Calculated properties

Crystal & Space group & Case & Functional & Remark & Result \\
\hline
(100) In3PSb2 surface & I-4m2, no. 119 & film 4.5 angstroms in thickness & DFT (PBE) & - & surface energy γ 0.32 J/m² \\
Mn2SSe & R-3m & Sb substituting for Se, 1 in 7 & DFT (PBE) & doubtful & total spin moment per cell 0.038 μ_B; maximum atom-resolved spin moment 4.369 μ_B \\